compound	space group	system	functional	remark	result
Sr2Rb2AsSb	P4mm, #99	-	PET-MAD-S 1.6 (machine-learned potential)	-	elastic constant C44 4.40 GPa; Poisson's ratio (Hill average) 0.297; longitudinal speed of sound in a polycrystal 2.843 km/s; transverse speed of sound in a polycrystal 1.529 km/s; elastic Debye temperature 145.7 K
Mg2AuIn	Fm-3m	-	PBEsol	-	density of states within about 0.2 eV of the Fermi level 0.319 states/eV per atom; elastic constant C11 65.38 GPa; elastic constant C12 66.12 GPa; elastic constant C44 33.50 GPa; Drude plasma energy (mean over directions) 8.613 eV; resistivity times mean free path, ρλ (mean over directions) 8.763 10⁻¹⁶ Ω m²
VB2	R-3m, #166	+1.6% strain applied along the [0001] axis	r2SCAN	-	density of states within about 0.2 eV of the Fermi level 0.191 states/eV per atom; energy relative to the unstrained cell 3.696 meV/atom; uniaxial stress, positive in tension 8.549 GPa
HgPb2ICl3	Cm	-	MACE-MPA-0 (machine-learned potential)	doubtful: it relaxed to a cell whose proportions differ from the given one's by over 8%	transverse speed of sound in a polycrystal 0.757 km/s; elastic Debye temperature 71.98 K
InTi3B	Pm-3m, #221	-	PET-MAD-S 1.6 (machine-learned potential)	-	bulk modulus 140 GPa
MoRuNi2	Pmm2	-	HSE06	-	calculated band gap 0.0 eV
Al2KF7	Cmmm, #65	-	PBEsol	-	volume 11 Å³/atom
PtRh2YB	P4/mmm, #123	at the lattice parameters of LaRh2PtB	PBEsol	doubtful	resistivity from phonons at 300 K (in the basal plane) 13.44 μΩ cm; resistivity from phonons at 300 K (along c) 32.42 μΩ cm; electron-phonon coupling constant λ 0.052; electrons' mean free path at 300 K 100.4 nm
ScRhTe	F-43m	+2.25% biaxial strain in the (001) plane	TPSSh	-	calculated smallest direct gap 0.754 eV; energy relative to the unstrained cell 10.82 meV/atom; mean in-plane stress, positive in tension 3.972 GPa
Zn2CdMgS4	I-4, #82	-	PBEsol	-	volume 21 Å³/atom
Cu2NiCo2La	Cccm, #66	-	PBEsol	-	energy of formation -0.1 eV/atom
RbKGeAs2	Ima2, #46	-	HSE06	-	energy of formation -0.5 eV/atom
YSc2In2N5	R-3m	-	PBEsol	-	long-wavelength refractive index (mean over directions) 3.042
HgMgS2	R-3m, #166	(0001) biaxial strain, ε = +0.5%	LDA	-	energy relative to the unstrained cell 0.175 meV/atom; mean in-plane stress, positive in tension 0.369 GPa
CuK3O2	Ibam, #72	-	SevenNet-l3i5 (machine-learned potential)	-	volume 21 Å³/atom
PtSnTiS6	R3, #146	external pressure of 2 GPa	SCAN+rVV10	-	calculated band gap 0.6 eV
W	Pm-3n, #223	(110) biaxial strain, ε = +2.4%	MACE-MPA-0 (machine-learned potential)	-	energy relative to the unstrained cell 19.00 meV/atom; mean in-plane stress, positive in tension 7.809 GPa
SnIr7	Fm-3m, #225	-	PET-MAD-S 1.6 (machine-learned potential)	-	shear modulus (Hill average) 158.4 GPa; Young's modulus (Hill average) 399.9 GPa; elastic constant C11 441.7 GPa; elastic constant C12 199.9 GPa; elastic constant C44 189.8 GPa; Poisson's ratio (Hill average) 0.262
Y4Ir3Pd	P4/mmm	-	r2SCAN	-	resistivity from phonons at 300 K (in the basal plane) 12.25 μΩ cm; resistivity from phonons at 300 K (along c) 7.494 μΩ cm; electron-phonon coupling constant λ 0.174; electrons' mean free path at 300 K 16.40 nm
In5NP2As2	R3m, #160	(0001) biaxial strain, ε = -0.8%	GFN1-xTB (tight binding)	-	energy relative to the unstrained cell 1.060 meV/atom; mean in-plane stress, positive in tension -0.825 GPa
Be2Hg2Se3S	Pm	-	r2SCAN	doubtful	mean electronic relative permittivity 7.544; long-wavelength refractive index (mean over directions) 2.747
VTaP2	Imm2	-	PBEsol	-	bulk modulus 204 GPa
AuAgNa2Te2	P-6m2, #187	-	N12	-	density of states within about 0.2 eV of the Fermi level 0.029 states/eV per atom; shear modulus (Hill average) 11.60 GPa; Young's modulus (Hill average) 31.02 GPa; elastic constant C11 89.19 GPa; elastic constant C12 60.16 GPa; elastic constant C13 11.44 GPa
ilmenite-type NbNaO3	-	(0001) biaxial strain, ε∥ = +2%, ε⊥ = 0	r2SCAN	-	mean distance to the nearest neighbour 2.000 Å; shortest distance from O to its first shell of neighbours 1.897 Å; longest distance from O to its first shell of neighbours 1.897 Å